Computed values

## amorphous In-Ga oxide (In:Ga = 2:1), H atom (neighbours In at 1.94 Å (which has 5 O), In at 1.97 Å (5 O); nearest O at 2.60 and 2.70 Å) at an O vacancy holding two H (charge +2; as one H on metal and a hydroxyl; the missing O was bonded to 4 In; nearest metals In at 2.1 Å, In at 2.2 Å, In at 2.5 Å, In at 2.6 Å and Ga at 3.6 Å)
HSE06 on r2SCAN geometries results
remark: such values missed their lab check, which had only other elements; a learned potential made the glass
C_Q(²H): -0.032 MHz
asymmetry η_Q of the quadrupole coupling tensor: 0.87

## reaction HCOOH* → HCO* + OH* on Ru(0001) precovered with 1.9 (MeCp) per nm², surface cell area 1.59 nm²
r2SCAN+rVV10//rev-vdW-DF2 results
remark: the same calculation in rev-vdW-DF2 missed its lab check on clean surfaces' barriers; any barrier to entering the layer is left out
apparent activation barrier, referenced to the gas-phase reactant: -0.69 eV

## monoclinic ZrO2 (#14), La–Cl complex (LaZr–ClO), charge +1, spin 1/2, on the O site with 3 Zr at a mean 2.09 Å, about C1 symmetry, nucleus: Zr with 6 O at 2.04 to 2.23 Å and 1 Cl at 2.60 Å, 4.94 Å from the atom with the most spin
PBEsol on HSE06 geometries results
remark: this charge is never the stable one; the isotropic part lacks core polarization
axial hyperfine parameter b of ⁹¹Zr (defined by A∥ = a + 2b): -3.66 MHz

## metal-insulator-metal stack (amorphous HfO2, Ti3AlC(001) electrodes), O atom (bonded to 2 Hf at 1.91 to 1.99 Å with an angle of 122°; 2.2 Å from the defect's centre; 2.3 Å into the amorphous HfO2 from the electrode's outer plane) at a Ti vacancy (in the electrode's outer plane) in a stack
LAK ΔSCF on r2SCAN geometries results
remark: atoms' shifts narrowly missed their lab check; one small model of the interface; the stack's own moments are left out
O 1s core-level shift (CLS) referenced to the same atom in the defect-free cell: -0.38 eV

## amorphous InGaZnO4 with 6.9 OH per nm², band of the O-H stretch of OH bonded to Ga (the higher in wavenumber of 2 such; one mode per cell) at the reacting site after the step O-GaMe2* + H2O → O-GaMe(OH)* + CH4 (earlier: GaMe3 binds at O-H and loses Me as CH4), 1.2 nm² cell
PBEsol results
remark: one small patch, and a learned potential made the glass; the product may have lower forms
average bond length for the stretching mode: 0.973 Å

## (101)-oriented alpha-cristobalite SiO2 with 4.9 Q3 Si-OH surface sites per nm², band of the symmetric N-C stretch of CH3 bonded to N (3 modes per cell) at the reacting site after the step Ge-O-H* + Hf(NMe2)4 → Ge-O-Hf(NMe2)3* + HNMe2 (earlier: GeCl4 binds at O-H and loses Cl as HCl, then H2O replaces the grafted group's Cl with OH, releasing HCl (three times)), cell area 1.6 nm²
rev-vdW-DF2 results
remark: the product may have lower forms
average bond length for the stretching mode: 1.458 Å

## zinc blende GaN:P with P on 2.08% of anion sites, Ga48PN47 supercell, zero stress
LDA results
remark: not checked against measurements
unit-cell edge length a: 4.476 Å

## cobalt 3-mer on clean hexagonal La2O3(0001), minimum-energy configuration found, non-reacted with the surface
r2SCAN+rVV10 results
remark: this method missed its lab check
energy per atom to break the cluster up completely into isolated adatoms on the surface: 1.11 eV
adatom detachment energy (one atom, final state an isolated adatom): 1.98 eV
cluster binding energy per atom with respect to atoms in vacuum (> 0 if bound): 2.88 eV

## a shorted capacitor of wurtzite Al0.67Sc0.33N (0001) between Ti-ended TiN(111) electrodes, 8 cation planes thick, ordered alloy with zigzag chains of the rarer cation, rock-salt TiN strained to fit the film, abrupt single-domain model, with Nb in place of the metal of the electrode's first plane at its top interface, polarized away from the top interface, planes counted from the interface that the polarization points away from
r2SCAN+rVV10 results
remark: not checked against measurements; the electrode is strained by up to 5.6%
g(E_F) for cation layer 7: 0.0083 per eV per cation
g(E_F) for cation layer 8: 0.034 per eV per cation

## amorphous indium gallium zinc oxide with an atomic ratio of In:Ga:Zn = 2:1:3, O atom (bonded to 1 In, 1 Ga and 2 Zn; 3.19 Å from the defect) at an O vacancy holding one H (charge -1; as H on metal; the missing O was bonded to 1 In and 3 Zn; nearest metals Zn at 2.0 Å, Zn at 2.2 Å, In at 2.2 Å, Zn at 2.4 Å and Zn at 3.2 Å)
r²SCAN results
remark: not checked against measurements; a learned potential made the glass; it may ionize in a larger cell; metals trap two of the electrons, and in HSE06 such forms are almost never as stable as charge +1; without the cell's charged background, about 0.2 eV higher per unit of positive charge; with the core hole its sign may differ
O 1s XPS binding energy shift (initial-state approximation) referenced to the mean of all O sites in the defect-free film: -0.69 eV
O 1s binding energy shift in the initial-state approximation, relative to the same atom without the defect: 0.00 eV

## fluorine-terminated silicon (111) with one fluorine atom on each outermost silicon atom, surface Si atom (bonded to 3 Si, and to Cl of the adsorbate; 1.6 Å below the adsorbate-free surface's top heavy atom) beside reacted AlMe2Cl (turned into C2H6AlClF (with F from the slab, on Si)), areal coverage of 0.87 per square nanometer
HSE06 ΔSCF on r2SCAN+rVV10 geometries results
remark: its lab check passed, but had no case like this; an idealized termination; other products may be lower
E_B(Si 2p3/2) (adsorbate-free surface E_vac = 0, calibrated to one experimental line): 107.11 eV
Si 2p3/2 binding energy shift relative to the substrate peak: 0.93 eV

## fluorinated monoclinic HfO2(001), with 7.6 bridging F per nm², F atom (in F5Mo; bonded to Mo; F-Mo 1.81 Å; one of 3 alike) of reacted MoF6 (split into F5Mo (on Hf and O) and F (on Hf)), coverage 0.95 per nm²
HSE06 ΔSCF on r2SCAN+rVV10 geometries results
remark: its lab check passed, but had no case like this; one of several forms of this termination; the surface is metastable, as it has a lower form; other products may be lower; less sure, as electrons probably drifted into a level that the hole pulls down
E_B(F 1s) (adsorbate-free surface E_vac = 0, calibrated to one experimental line): 691.77 eV

## Fe ad-cluster of 2 atoms on Ir(111), minimum-energy configuration found, non-reacted with the surface
RPBE results
remark: the same calculation in r2SCAN+rVV10 missed its lab check
energy per atom to break the cluster up completely into isolated adatoms on the surface: 0.00 eV
adatom detachment energy (one atom, final state an isolated adatom): 0.01 eV
per-atom energy with the bulk metal as zero: 0.48 eV
cluster binding energy per atom with respect to atoms in vacuum (> 0 if bound): 3.79 eV

## Mo grain-boundary diffusion in the Σ = 11 (113)[1-10] symmetric tilt GB of FCC Rh
r²SCAN results
remark: this method missed its lab check
E_a along [1-10], with any defect formation energy included: 2.50 eV
E_a along [33-2], with any defect formation energy included: 3.43 eV
activation energy in the easiest direction minus the bulk value: -1.44 eV
Q_gb − Q_v + E_seg (minimum over directions, E_seg < 0 for segregation): -1.45 eV

## w-AlN, N–Hf complex (N_i–Hf_Al), most stable geometry for each charge state
r²SCAN results
remark: not checked against measurements
(0/2-) CTL above the VBM: 3.76 eV
linear pressure coefficient of ε(0/-2) − E_VBM: 0 meV/GPa
pressure coefficient of E_C − ε(0/-2): 42 meV/GPa

## homogeneous gas reaction in which ReF6 and Zn(C2H5)2 swap ligands to yield Re(C2H5)F5 and Zn(C2H5)F
transition-state theory with Eckart tunneling on ωB97M-V//ωB97X-D3(BJ) results
remark: not checked against measurements; strong spin-orbit coupling is left out
log10 k at 100 °C (high-pressure limit, k in cm³ molecule⁻¹ s⁻¹): -21.5
log10 k at 200 °C (high-pressure limit, k in cm³ molecule⁻¹ s⁻¹): -20.3
log10 k at 300 °C (high-pressure limit, k in cm³ molecule⁻¹ s⁻¹): -19.4
log10 k at 400 °C (high-pressure limit, k in cm³ molecule⁻¹ s⁻¹): -18.8